{"formula": "low-density non-crystalline InGaZnO4 (mass density 5.53 g/cm³)", "case": "O atom (bonded to 1 In, 2 Ga and 1 Zn at 1.83 to 2.46 Å), pristine, quenched model 6", "xc": "HSE06 on r²SCAN geometries", "remark": "such values missed their lab check; a learned potential made the glass", "quadrupole coupling C_Q of ¹⁷O [MHz]": 4.63}